Within optB88-vdW, ScAlO3 (scandium aluminate) [R32] (+2.4% [0001] uniaxial strain) (remark: doubtful) is found to have a hole mass (harmonic mean over directions) of 1.320 m_e. MgIn2HfO6 [P-3m1] (+2.25% [11-20] uniaxial strain) was studied in r²SCAN (remark: doubtful), where its hole mass (harmonic mean over directions) equals 1.958 m_e. Within SCAN, Mg2CdCaSe4 [Cm] (remark: doubtful) is found to have a hole mass (harmonic mean over directions) of 1.526 m_e. Within GLLB-SC, Cd3ZnS3Se [Pm] (+0.75% [010] uniaxial strain) is found to have a hole mass (harmonic mean over directions) of 0.385 m_e. Within WC, ZnInGaTe4 [C2] is found to have a hole mass (harmonic mean over directions) of 0.176 m_e. Within rev-vdW-DF2, Sc2Ge2Te5 [P-3m1] (-3.6% [0001] uniaxial strain) is found to have a hole mass (harmonic mean over directions) of 0.317 m_e, an energy relative to the unstrained cell of 5.982 meV/atom and a uniaxial stress, positive in tension of -1.889 GPa. ScInGa2O6 [R3] ((0001) in-plane biaxial strain of +1.5%) was studied in PBEsol (remark: doubtful), where its hole mass (harmonic mean over directions) equals 2.340 m_e. GeHf2O6 [C222] was studied in PBE+U (remark: doubtful), where its hole mass (harmonic mean over directions) equals 2.831 m_e. Within PBEsol, Na2CO3 (sodium carbonate) [C2/m] ((001) in-plane biaxial strain of -1.5%) (remark: doubtful) is found to have a hole mass (harmonic mean over directions) of 2.717 m_e. Within LDA, half-Heusler ScPtSb [F-43m] is found to have a hole mass (harmonic mean over directions) of 0.244 m_e, a shear modulus (Hill average) of 60.71 GPa, a Young's modulus (Hill average) of 158.2 GPa, an elastic constant C11 of 199.5 GPa and an elastic constant C12 of 100.8 GPa. Within r²SCAN, TaVO5 [P21/m] is found to have a hole mass (harmonic mean over directions) of 2.467 m_e. Within PBEsol, spinel cadmium aluminate (remark: doubtful) is found to have a hole mass (harmonic mean over directions) of 0.714 m_e.